Within r²SCAN ΔSCF on r²SCAN+rVV10 geometries, a surface O atom (bonded to H and Si, and to Mn of the adsorbate; level with the adsorbate-free surface's top heavy atom) beside the adsorbed product of the step O-Mn(EtCp)* + H2S → O-Mn(SH)* + EtCpH (earlier: Mn(EtCp)2 binds at O-H and loses EtCp as EtCpH) on α-cristobalite SiO2(101) with 4.9 single silanols per nm² (coverage 0.61 per nm²) (remark: its lab check passed, but had no case like this; the product may have lower forms) is found to have an O 1s core ionization energy (relative to the vacuum level of the surface with no adsorbate, calibrated using one experimental peak) of 539.09 eV, an oxygen 1s core-electron binding energy shift (ΔCEBE) from the same level in the substrate of 1.12 eV, an initial-state contribution to the O 1s core-level shift relative to the substrate peak of 0.80 eV and a final-state term of ΔE_B(O 1s) relative to the substrate peak of 0.32 eV.
An O atom (in C2H6GaO; bonded to H and Ga, and to Hf of the surface) of the adsorbed product of the step O-GaEt2* + H2O → O-GaEt(OH)* + C2H6 (earlier: GaEt3 binds at O-H and loses Et as C2H6) on hydroxylated monoclinic HfO2(-111), with 2.3 terminal OH and 2.3 bridging OH per nm² (coverage 0.76 per nm²) was studied in HSE06 ΔSCF on r²SCAN+rVV10 geometries (remark: its lab check passed, but had no case like this; the product may have lower forms), where its O 1s core ionization energy (relative to the vacuum level of the surface with no adsorbate, calibrated using one experimental peak) equals 537.17 eV and its oxygen 1s core-electron binding energy shift (ΔCEBE) from the same level in the substrate equals 1.98 eV.